formula & space group & case & method & remark & result & expt. \\
\hline
Ta$_3$Nb & Fm$\bar{3}$m, No. 225 & - & GGA-PBEsol & - & average volume per atom 17.6 Å3/atom & - \\
Mo2RhNi & P4/mmm & - & PET-OMat-S (machine-learned potential) & - & formation enthalpy -0.08 eV atom⁻¹ & - \\
CuAuSn$_8$ & C222, No. 21 & - & SevenNet-l3i5 (machine-learned potential) & without LO-TO splitting & highest optical phonon frequency at Γ 132 cm^-1 & - \\
CsZnI$_3$ & Cmc2$_1$, No. 36 & at 6 GPa & GGA-PBEsol & without LO-TO splitting & highest optical phonon frequency at Γ 227 cm^-1 & - \\
AlPSe$_4$ & I$\bar{4}$, No. 82 & in the AlPS$_4$ lattice & r²SCAN & - & average nearest-neighbor distance ⟨d$_{NN}$⟩ 2.225 angstrom; ⟨d$_{NN}$⟩ (Se site, 2-fold coordination) 2.283 angstrom & - \\
CaHfPt$_2$ & P4/mmm, No. 123 & in the CaHfNi$_2$ lattice & HSE & - & calculated E$_g$ 0.00 eV & - \\
MgScIrCu & F-43m & - & HSE12s & - & density of states N(E) averaged over approximately E$_F$ ± 0.2 eV 0.419 states/eV per atom; average band velocity magnitude at E$_F$ 6.000 10⁵ m/s & - \\
Zr$_2$V$_2$SnGe & Imma, No. 74 & - & PET-MAD-S 1.6 (machine-learned potential) & - & average volume per atom 18.4 Å3/atom & - \\
ZnPdNiIn & F$\bar{4}$3m, No. 216 & - & SevenNet-l3i5 (machine-learned potential) & - & formation enthalpy -0.31 eV atom⁻¹ & - \\
MgY$_2$Zn & P4/mmm, No. 123 & - & MACE-MPA-0 (machine-learned potential) & - & formation enthalpy -0.24 eV atom⁻¹ & - \\
TaMoVCrC$_2$ & P4mm, No. 99 & -1% [110] uniaxial strain & HSE & - & density of states N(E) averaged over approximately E$_F$ ± 0.2 eV 0.414 states/eV per atom; E$_{strain}$ 2.148 meV per atom; applied uniaxial stress (σ > 0 for tension) -6.364 GPa & - \\
Ir4Tl4AlB & C2/m & - & PET-OMAD-S (machine-learned potential) & - & formation enthalpy 0.03 eV atom⁻¹ & - \\
V6WMo & Amm2 & - & MACE-MPA-0 (machine-learned potential) & - & min. optical phonon freq. at Γ (imag. as negative) 150.4 cm^-1 & - \\
Fe$_4$Pd$_6$ZnAg & I4/mmm, No. 139 & - & PBEsol+DMFT & - & largest persistent d-electron local moment in the paramagnet 2.841 Bohr magnetons; instantaneous d-shell moment (maximum over sites) 2.968 Bohr magnetons & - \\
Ca$_4$H$_6$BrCl & C2/m, No. 12 & (010)-plane biaxial strain: +1.5% & r²SCAN & without LO-TO splitting & highest optical phonon frequency at Γ 1145 cm^-1 & - \\
RbCeS$_2$ & R$\bar{3}$m, No. 166 & - & GGA-PBEsol & - & min. optical phonon freq. at Γ (imag. as negative) 71.05 cm^-1 & - \\
Ta$_3$VW$_4$ & P4/mmm, No. 123 & - & PET-OMAD-S (machine-learned potential) & - & average volume per atom 16.0 Å3/atom & - \\
PdSn$_2$ & Fm$\bar{3}$m, No. 225 & +3% [001] uniaxial strain & revTPSS & - & calculated E$_g$ 0.00 eV & unstrained PdSn2 (phase not stated): band gap = 0 eV (a metal, no gap) \\
Co$_4$CuAgAl$_2$ & Cmmm, No. 65 & - & PBEsol+SOC & - & magnetization M 0.54 μB per atom & - \\
MgHfP2 & R-3m & - & PET-OMat-S (machine-learned potential) & - & maximum phonon frequency at Γ (simulation cell) 330.4 cm^-1 & - \\
InAlPSb & Cm, No. 8 & - & LDA & - & average volume per atom 26.6 Å3/atom & - \\
MgCdSn2P2As2 & P1 & +3% uniaxial strain along [100] & HSE & - & min. optical phonon freq. at Γ (imag. as negative) 63.63 cm^-1 & - \\
Cs$_2$N$_3$I & P4/mbm, No. 127 & - & r²SCAN & - & average volume per atom 30.5 Å3/atom & - \\
Si$_4$GeC$_3$ & P$\bar{4}$3m, No. 215 & (001)-plane biaxial strain: -1.6% & PET-MAD-S 1.6 (machine-learned potential) & - & E$_{strain}$ 6.957 meV per atom; mean in-plane stress (negative in compression) -5.584 GPa & - \\
Fe$_3$Co$_2$ & Fmmm, No. 69 & - & HSE & - & average volume per atom 11.9 Å3/atom & - \\
TiTaNb$_2$N$_4$ & P4mm, No. 99 & - & PET-OMat-S (machine-learned potential) & - & bulk modulus K 289 GPa & - \\
Ag$_3$Zn$_5$ & Cmmm, No. 65 & - & MACE-MPA-0 (machine-learned potential) & doubtful: it relaxed to a cell whose proportions differ from the given one's by over 8% & min. optical phonon freq. at Γ (imag. as negative) 47.53 cm^-1 & - \\
MgCdZnO$_3$ & P3m1, No. 156 & +0.75% [1$\bar{1}$00] uniaxial strain & MACE-MPA-0 (machine-learned potential) & - & E$_{strain}$ 0.223 meV per atom; applied uniaxial stress (σ > 0 for tension) 0.703 GPa & - \\
Mn$_2$Pt$_3$Cu & P4/mmm, No. 123 & - & PBEsol+SOC & - & magnetization M 0.00 μB per atom & - \\
HfW4S10 & C2/m & - & HSE & - & calculated E$_g$ 0.00 eV & - \\
VWS4 & Amm2 & - & HSE06+D3(BJ) & doubtful & bulk modulus K 70 GPa & - \\
Ba$_2$H$_2$O$_2$ClBr & P3m1, No. 156 & - & r²SCAN & - & static relative permittivity 6.8 & - \\